Formula & Symmetry & Theory & Remark & Effective mass of electrons [m0] \\
\hline
KClF$_{6}$ & R-3 & DFT (LDA) & doubtful & 2.63 \\
InAlBP$_{3}$ & P3m1 & MS0 & - & 0.26 \\
TlBiF4 & R-3m & WC & - & 0.66 \\
NaY$_{2}$AgSe$_{4}$ & P2/m & DFT (r2SCAN) & doubtful & 0.59 \\
CaGeTe$_{2}$ & P4/mmm & WC & - & 0.11 \\
InGa$_{3}$Al$_{2}$P$_{2}$As$_{4}$ & P1 & DFT (LDA) & - & 0.08 \\
NaAg3ZrSe4 & P-43m & DFT (PBEsol) & - & 0.25 \\
RbLiCaTe$_{2}$ & I-4m2 & DFT (r2SCAN) & - & 0.59 \\
Mg2VI6 & P-31m & vdW-DF2 & doubtful & 1.92 \\
Mg$_{3}$PBr$_{3}$ & Pm & SCAN & - & 0.29 \\
Ag$_{2}$ZnF$_{4}$ & I-4 & r2SCAN+SOC & - & 0.58 \\
CsKS & P4/nmm & DFT (PBEsol) & - & 0.30 \\
CsNa$_{2}$H$_{3}$ & Immm & DFT (PBEsol) & - & 0.50 \\
Cs2Rb2AuIBr2 & Cmmm & DFT (PBEsol) & doubtful & 0.61 \\
Cd$_{2}$Mg$_{3}$ZnTe$_{6}$ & P1 & DFT (PBEsol) & - & 0.12 \\
Zn2Sn2PAs3 & C2 & DFT (r2SCAN) & - & 0.04 \\